Simulation summary

| Crystal | Symmetry | Case | Theory | Volume strain εV [%] |
|---|---|---|---|---|
| rhombohedral Ta3Co8Al | #160 | at 10 GPa | DFT (PBE) | -3.944 |